Simulation summary

Task: estimate the LDA result for trigonal indium aluminum arsenide InAl<sub>2</sub>As<sub>3</sub> [P3m1] (under uniaxial strain of +2.4% in the [0001] direction).
Answer: energy relative to the unstrained structure 4.996 meV per atom and axial stress under uniaxial loading (tensile positive) 2.800 GPa

Task: estimate the LDA result for ilmenite CdSnO3 [R-3] (+3% uniaxial strain along [0001], other dimensions held).
Answer: electron effective mass 0.17 m0

Task: estimate the PBEsol+D3(BJ) result for monoclinic calcium magnesium zinc arsenide CaMgZn<sub>4</sub>As<sub>4</sub> [P2/m] ((001) biaxial strain, ε = -3.6%).
Answer: energy relative to the unstrained structure 21.65 meV per atom and average in-plane normal stress (+ tensile, − compressive) -5.324 GPa

Task: estimate the PBE result for Al6SiGe [P-6m2] (+1.5% uniaxial strain along [1-100]).
Answer: mean strain normal to the load axis -0.496 %

Task: estimate the PET-OMat-S (machine-learned potential) result for TiV2 [Fd-3m].
Answer: lowest q = 0 optical phonon frequency ν<sub>opt</sub> (minus sign if imaginary) 51.86 cm^-1

Task: estimate the PBEsol result for a sheet of InSb3Se4Te2 (on the lattice of BiSb3Se4Te2).
Answer: average nearest-neighbor distance 2.827 Å, thickness between the outermost atoms 6.976 Å and ⟨d⟩ from the In site to its 6 NNs 2.909 Å

Task: estimate the LDA result for tetragonal CCo<sub>2</sub>FeSn [P4/mmm].
Answer: net magnetic moment μ 0.0 μB/atom

Task: estimate the PBEsol result for TiSiO4 [P63mc].
Answer: electron effective mass 2.76 m0

Task: estimate the PBEsol result for monoclinic silver lead tin sulfide Ag<sub>2</sub>PbSnS<sub>4</sub> [C2/m].
Answer: atomic volume 20 Å3/atom

Q: What does PBE0@PBE give for rhombohedral thallium bismuth telluride TlBiTe<sub>2</sub> [R-3m]?
A: The theoretical E<sub>g</sub>^dir is 0.957 eV.

Task: estimate the PBE+D3(BJ) result for trigonal BP<sub>2</sub>Sc [P3m1].
Answer: atomic volume 14 Å3/atom

Task: estimate the EAM (force field) result for Fe3Co7 [Amm2] (-1% biaxial strain in the (001) plane).
Answer: energy relative to the unstrained structure 1.607 meV per atom and average in-plane normal stress (+ tensile, − compressive) -2.476 GPa